Mg5Rh2Pt (Pbam, orthorhombic), V_Mg^{0} (13-fold site), 32-site supercell by rev-vdW-DF2 => density of states within about 0.4 eV of the Fermi level 0.372 states/eV per atom
CoNi2Cu (I4/mmm, tetragonal), (100) face, 3.5 Å thick film by mTASK => net moment 0.88 μB per atom
Sc2MnC2 (C2/m, monoclinic) by MACE-MPA-0 (machine-learned potential) (remark: without LO-TO splitting) => top optical phonon 698 cm⁻¹
pyrochlore Hg2Sb2O7 by HSE06 => calculated widest gap near the Fermi level 1.482 eV, calculated gap between filled and empty levels 1.482 eV
Zr2PdH2 (I4/mmm, tetragonal), (100) face, 9.5 Å thick film by r2SCAN => distance between the film's outermost nuclei 8.261 Å, shortest distance between two atoms 1.976 Å
YSi2 (P6/mmm, hexagonal), Ir_Si, 6.25% Ir-doped by HSE06 => density of states within about 0.4 eV of the Fermi level 0.348 states/eV per atom
Y6ZnGeN8 (P-42m), neutral N vacancy (next to 3 Y and 1 Zn), 32-atom cell by r2SCAN+D3(BJ)-ATM (remark: doubtful: the cell isn't fully relaxed) => net spin moment of the cell 0.974 μB, largest spin moment on one atom 0.053 μB
MgH2OCl2 (Pnma, orthorhombic), (100) face, 4.4 Å thick film by r2SCAN => ionization potential 7.56 eV
IrIn3 (Cmcm) by optB88-vdW => density of states within about 0.4 eV of the Fermi level 0.396 states/eV per atom
Sn2Ge3Si7 (Pm, monoclinic), Ga_Ge (site 2 of 3), site fraction 1/6 by HSE06 => calculated widest gap near the Fermi level 0.604 eV, calculated gap between filled and empty levels 0.000 eV
YCoAl2, (001) film, about 14 Å thick, with Si for the outermost Al by r2SCAN => work function 4.37 eV
K2UO4 (Cmmm, orthorhombic), Nb_U, 25% Nb-doped by PBEsol+U => net spin moment of the cell 1 μB, largest spin moment on one atom 0.180 μB
K2Sn3Te5 (C2/m, monoclinic), (100) face, 13.6 Å thick film by HSE06 => electron affinity 3.40 eV
Ruddlesden-Popper Ba2ZrO4 (I4/mmm), Ga substituting for Zr, 1 in 5 by PBEsol (remark: doubtful) => substitution energy 6.58 eV
MnFeGe (Pmmn, orthorhombic), Al_Fe, site fraction 1/8 by BEEF-vdW (remark: doubtful: it includes the strain energy of another functional's geometry) => substitution energy 0.37 eV
Pd4Ge (Cmmm, orthorhombic), (100) face, 8.0 Å thick film by LDA (remark: doubtful: it includes the strain energy of another functional's geometry) => surface energy 1.64 J/m²
BaMnCO3F2 (P63/m, hexagonal), V_Ba^{0}, 48-atom supercell, referenced to the pure elements by GAM (remark: doubtful: it includes the strain energy of another functional's geometry) => defect formation energy 7.32 eV
Li2RhAl (F-43m, cubic) by r2SCAN => density of states within about 0.4 eV of the Fermi level 0.287 states/eV per atom
Ba5Sn2Bi (I4/mcm, tetragonal), V_Sn^{0}, 32-site supercell by r2SCAN => largest shift of a host atom 0.117 Å
Mg7AlPt4 (C2/m), close pair by r2SCAN => shortest distance between the two Al atoms 2.997 Å
gamma-MnO2 (C2/m, monoclinic), (001) face, 15.0 Å thick film by HSE06 (remark: not the ground state) => surface energy 0.88 J/m²
YMnC2 (P63/mmc, hexagonal), P_C, site fraction 1/16 by SCAN+rVV10 => density of states within about 0.4 eV of the Fermi level 0.351 states/eV per atom, spin polarisation near the Fermi level 15.22 %, largest spin moment on one atom 3.018 μB
Sr2ZnO2I2 (C2/m), S substituting for I, 1 in 12 by HSE06 => lattice constant a 11.64 Å, lattice constant b 4.173 Å, lattice constant c 8.572 Å, change in volume per atom -0.338 %
YbRu2P2 (I4/mmm, tetragonal), Ru_Yb^{0}, 25-site supercell by HSE06 => density of states within about 0.4 eV of the Fermi level 0.328 states/eV per atom
Li2HPS4 (P1) by WC (remark: doubtful: it includes the strain energy of another functional's geometry) => energy of formation -0.68 eV per atom
Ta2NbAsP2, (010) film, ~15 Å slab cut parallel to {10-10} of the hexagonal parent structure, with Mo occupying the outermost Ta sites by HSE06 => calculated band gap 0.00 eV
FrLiZnPo2 (I-4m2), (100) surface, 6.8 Å film by PBEsol => ionization potential 3.86 eV
CaPt4Al6 (P-6m2, hexagonal), Al_Pt^{0} (10-fold site), 66-site supercell by BEEF-vdW => density of states within about 0.4 eV of the Fermi level 0.346 states/eV per atom
ordered Mg0.75Cd0.25S (P-43m, cubic), Ga_Cd, site fraction 1/8 by r2SCAN+D3(BJ)-ATM => largest spin moment on one atom 0.274 μB
Ti3Ga2N (P4132), C substituting for N, 1 in 4 by HSE06 => substitution energy 2.08 eV
Ti3CoS6 (R-3), (11-20) surface, 11.5 Å film by rev-vdW-DF2 => density of states within about 0.2 eV of the Fermi level 0.535 states/eV per atom
Cs2SrMgBi2 (P-4m2, tetragonal), V_Cs^{0}, 24-site supercell by r2SCAN => calculated widest gap near the Fermi level 0.888 eV, calculated gap between filled and empty levels 0.000 eV